| formula | symmetry | theory | result |
|---|---|---|---|
| Rb$_{3}$TmY$_{2}$O$_{6}$ | C2/m, No. 12 | r2SCAN meta-GGA | Tm–O nearest-neighbor distance 2.27 angstrom; Y–O nearest-neighbor distance 2.31 angstrom; Rb–O nearest-neighbor distance 2.90 angstrom |
| ThV$_{2}$Al$_{20}$ | Fd$\bar{3}$m, No. 227 | r2SCAN meta-GGA | V–Al nearest-neighbor distance 2.56 angstrom; distance between nearest aluminum atoms 2.71 angstrom; Th–Al nearest-neighbor distance 3.13 angstrom |